Simulation summary

c-BN, manganese atom occupying a boron lattice site, charge +2, spin 1, about Td symmetry, nucleus: B with 4 N at 1.55 to 1.56 Å, 5.13 Å from the atom with the most spin, mean of 12 alike by DFT-HSE06 → boron-11 quadrupole coupling constant (QCC) 0.18 MHz, net unpaired spin inside the atomic Voronoi polyhedron 0.000 electrons